First-principles data

ZnMnIrO6 (P-31c) by r2SCAN+U -> largest spin moment within a sphere 2.57 μB
Cs4FeO3 (P-1) by r2SCAN+U+rVV10 -> hole mass (at 17° from [1−11]) 12 m_e
MgZnTe2 (R3m) by r2SCAN+rVV10 -> electron mass (in the ab plane) 0.13 m_e, electron mass (along c) 0.24 m_e
Zr3CoZn (C2/m) by r2SCAN -> width of hyperbolic range 0.00 eV, mean interband ε2 from 800 to 2500 nm 50
BaAl2Se4 (Cccm) by r2SCAN+rVV10 -> elastic constant (C11) 88.3 GPa, elastic constant (C12) 19.2 GPa, elastic constant (C13) 18.5 GPa, elastic constant (C22) 51.2 GPa, elastic constant (C23) 20.3 GPa, elastic constant (C33) 51.5 GPa
ZrPd5Au2 (Pbam) by r2SCAN -> mean Bader charge (Zr) 1.87 e, mean Bader charge (Pd) -0.21 e, mean Bader charge (Au) -0.42 e
Mn2FeRh3 (P4/mmm) by r2SCAN -> shear modulus 91.3 GPa, Young's modulus 236 GPa, Poisson ratio 0.29, density 9.52 g/cm³, hydrostatic bulk modulus 192 GPa, universal anisotropy index 0.09
GdAgGe (P-62m) by r2SCAN -> energy of formation -0.7 eV/atom